DFT results

When a neutral C interstitial in Sn2Si4C5Ge (Cm) (36-atom cell, from the pure elements) is calculated with PET-OMAD-S (machine-learned potential), the defect formation energy is 3.7 eV.

When V_{Be}^× in BeCdSi2P4 (I-4) (32-atom supercell, elemental reference states) is calculated with SevenNet-0 (machine-learned potential), the defect formation energy is 1.8 eV.

When H_{i}^× in ordered Sn0.2Ge0.8 (C2/m) (supercell of 30 atoms, under germanium-rich conditions) is calculated with DFT-r2SCAN, the defect formation energy is 1.5 eV.

When a neutral Ru vacancy in B2 TiRu (Pm-3m) (32-atom cell, Ru-rich) is calculated with DFT-r2SCAN, the defect formation energy is 3.0 eV.

We ran r²SCAN+D3(BJ) on V_{Te}^× (site 2 of 2) in ThTe2I2 (C2/m) (30-atom supercell, elemental reference states) and found that its defect formation energy is 0.7 eV.

When V_{Ag}^× in chalcopyrite silver gallium disulfide (32-atom supercell, elemental reference states) is calculated with DFT-PBE (remark: doubtful), the defect formation energy is 1.0 eV.

When V_{Rb}^× in rock-salt rubidium bromide (Fm-3m) (supercell of 32 atoms, under bromine-rich conditions) is calculated with DFT-PBEsol (remark: doubtful), the defect formation energy is 1.1 eV.

When a neutral As interstitial in Tl3AsSe3 (R3m) (28-atom cell, from the pure elements) is calculated with DFT-r2SCAN, the defect formation energy is 1.4 eV.

When a neutral Rb vacancy in Rb2PbCl6 (Fm-3m) (36-atom cell, from the pure elements) is calculated with DFT (LDA) (remark: doubtful: it includes the strain energy of another functional's geometry), the defect formation energy is 5.6 eV.

When As_{Al}^× in AlAs (aluminium arsenide) (supercell of 32 atoms, under arsenic-rich conditions) is calculated with PBE+D3(BJ), the defect formation energy is 1.4 eV.

We ran LAK on V_{Ti}^× in ordered Zr0.5Ti0.5O2 (I-4m2) (30-atom supercell, elemental reference states) (remark: doubtful: it includes the strain energy of another functional's geometry) and found that its defect formation energy is 16.6 eV.

We ran DFT-PBEsol on Ti_{P}^× (site 1 of 2) in Ti2P (P-62m) (supercell of 27 atoms, under phosphorus-rich conditions) (remark: doubtful: it includes the strain energy of another functional's geometry) and found that its defect formation energy is 6.1 eV.